First-principles data

crystal, space group, system, functional, remark, result
MoPt2, Immm, +1.2% biaxial strain in the (001) plane, PBE, -, electronic density of states near the Fermi level (within about 0.2 eV) 0.668 states/eV per atom; average electron speed at the Fermi level 4.937 10⁵ m/s; E_strain 7.182 meV/atom; mean biaxial stress (tension positive) 6.206 GPa
VS2, -, sheet, PBEsol, -, electronic density of states near the Fermi level (within about 0.2 eV) 0.770 states/eV per atom
Hf2AgCd, P4mm, -1.5% biaxial strain in the (001) plane, PW91, -, electronic density of states near the Fermi level (within about 0.2 eV) 0.449 states/eV per atom; average electron speed at the Fermi level 4.918 10⁵ m/s; E_strain 2.552 meV/atom; mean biaxial stress (tension positive) -1.423 GPa
tungsten digermanide, "I4/mmm, tetragonal", uniaxial strain ε = +1.5% along [001], PBE+SOC, -, electronic density of states near the Fermi level (within about 0.2 eV) 0.303 states/eV per atom; average electron speed at the Fermi level 4.645 10⁵ m/s
intermetallic CaTi2Sn2, "P4/nmm, tetragonal", -, LDA, doubtful, electronic density of states near the Fermi level (within about 0.2 eV) 1.537 states/eV per atom; electron spin polarization in an energy window around EF 20.43 %
intermetallic Co5Pd, "R32, rhombohedral", -, SCAN, -, electronic density of states near the Fermi level (within about 0.2 eV) 0.708 states/eV per atom; electron spin polarization in an energy window around EF -65.28 %; largest atomic spin magnetic moment 1.897 μB
δ-titanium nitride, -, "under biaxial strain of +2.4% in the (111) plane, other dimensions fixed", PBEsol, -, electronic density of states near the Fermi level (within about 0.2 eV) 0.434 states/eV per atom; average electron speed at the Fermi level 6.861 10⁵ m/s; E_strain 22.09 meV/atom; mean biaxial stress (tension positive) 15.33 GPa
ordered MnSe0.75Te0.25, -, "2D form, uniaxial Δa/a0 = -0.75%, with a the shortest lattice vector", PBEsol, -, electronic density of states near the Fermi level (within about 0.2 eV) 0.514 states/eV per atom; electron spin polarization in an energy window around EF 37.16 %; largest atomic spin magnetic moment 1.532 μB; E_strain 0.192 meV/atom; uniaxial membrane stress (negative in compression) -0.090 N/m
intermetallic TaMo, "R-3m, rhombohedral", +4.5% equibiaxial strain in (0001), LAK, -, electronic density of states near the Fermi level (within about 0.2 eV) 0.853 states/eV per atom
intermetallic Ag5Pd3, "I4/mmm, tetragonal", -, LDA, -, electronic density of states near the Fermi level (within about 0.2 eV) 0.365 states/eV per atom
TiNb2CN2, I4mm, -, PBE, -, electronic density of states near the Fermi level (within about 0.2 eV) 0.413 states/eV per atom
Th2AsN2, I4/mmm, at 2 GPa, r2SCAN+rVV10, -, electronic density of states near the Fermi level (within about 0.2 eV) 0.657 states/eV per atom
cubic perovskite PbMoO3, -, pressure: 4 GPa, PBE, -, electronic density of states near the Fermi level (within about 0.2 eV) 0.415 states/eV per atom
SnSb2S2Te2, "I-4m2, tetragonal", -, SCAN, doubtful, electronic density of states near the Fermi level (within about 0.2 eV) 0.367 states/eV per atom
lead bismuth niobium oxide Pb2BiNbO6, "P4/mmm, tetragonal", lattice parameters set to Ba2BiNbO6 values, PBE, -, electronic density of states near the Fermi level (within about 0.2 eV) 0.175 states/eV per atom
GeGa2Te4, "I-4m2, tetragonal", -, WC, -, electronic density of states near the Fermi level (within about 0.2 eV) 0.576 states/eV per atom
RuO2, P42/mnm, -0.5% uniaxial strain along [001], PBEsol, -, electronic density of states near the Fermi level (within about 0.2 eV) 0.567 states/eV per atom; E_strain 0.360 meV/atom; tension-positive uniaxial stress -2.033 GPa
Nb3V3Sn2, R32, -, LDA, -, electronic density of states near the Fermi level (within about 0.2 eV) 1.369 states/eV per atom
hafnium vanadium selenide HfVSe4, -, 2D form, PBE, -, electronic density of states near the Fermi level (within about 0.2 eV) 0.685 states/eV per atom; largest atomic spin magnetic moment 0.001 μB
intermetallic Ni3Sn2Bi2, "C2/m, monoclinic", -, r2SCAN, "doubtful: the k-mesh, or the interpolation on it, may be too coarse", electronic density of states near the Fermi level (within about 0.2 eV) 0.425 states/eV per atom
ZrTiSi2, Pmmm, -, LAK, -, electronic density of states near the Fermi level (within about 0.2 eV) 0.441 states/eV per atom
Ta2W2S4Te3Se, -, sheet, PBEsol, -, electronic density of states near the Fermi level (within about 0.2 eV) 0.633 states/eV per atom
titanium molybdenum silicide TiMoSi4, "F222, orthorhombic", "+4.5% [001] uniaxial strain, lateral dimensions fixed", PBE, -, electronic density of states near the Fermi level (within about 0.2 eV) 0.389 states/eV per atom; tension-positive uniaxial stress 13.90 GPa
fcc aluminum, -, "+2% [111] uniaxial strain, lateral dimensions fixed", revPBE, -, electronic density of states near the Fermi level (within about 0.2 eV) 0.392 states/eV per atom; average electron speed at the Fermi level 15.25 10⁵ m/s
Ta3V3GaGe, R3, -1.5% biaxial strain in the (10-10) plane, PBEsol, -, electronic density of states near the Fermi level (within about 0.2 eV) 1.369 states/eV per atom; E_strain 4.396 meV/atom; mean biaxial stress (tension positive) -3.896 GPa
intermetallic IrCu2Al3, "Fmm2, orthorhombic", -, r2SCAN+rVV10, -, electronic density of states near the Fermi level (within about 0.2 eV) 0.305 states/eV per atom
intermetallic FeCo2Ni, "P4/mmm, tetragonal", lattice parameters set to FePt2Ni values, PBE, -, electronic density of states near the Fermi level (within about 0.2 eV) 1.571 states/eV per atom; average electron speed at the Fermi level 2.101 10⁵ m/s; electron spin polarization in an energy window around EF -79.46 %; largest atomic spin magnetic moment 2.840 μB
ordered Sn0.125Ge0.75Si0.125, "R3m, rhombohedral", +2% equibiaxial strain in (11-20), GFN1-xTB (tight binding), -, electronic density of states near the Fermi level (within about 0.2 eV) 0.062 states/eV per atom; E_strain 7.220 meV/atom; mean biaxial stress (tension positive) 2.249 GPa
TiSi, Cmmm, -1.6% uniaxial strain along [001], PBE, -, electronic density of states near the Fermi level (within about 0.2 eV) 0.610 states/eV per atom; tension-positive uniaxial stress -2.794 GPa
alpha-zirconium monosilicide, -, -, r2SCAN, -, electronic density of states near the Fermi level (within about 0.2 eV) 0.238 states/eV per atom
PdPtGeSi, "Pmn21, orthorhombic", lattice parameters set to PdNiGeSi values, r2SCAN, -, electronic density of states near the Fermi level (within about 0.2 eV) 0.223 states/eV per atom
intermetallic PdAuSn8, "C222, orthorhombic", -, rSCAN, doubtful, electronic density of states near the Fermi level (within about 0.2 eV) 0.383 states/eV per atom